Q: What does r²SCAN give for Cu3 In2 O6 Sc1 (#12)?
A: The mean distance from In to its 6 nearest neighbours is 2.186 Å and the mean distance from Sc to its 6 nearest neighbours is 2.136 Å.

Task: estimate the r²SCAN result for Al1 Cd1 In1 O4 (#74).
Answer: mean distance from In to its 6 nearest neighbours 2.161 Å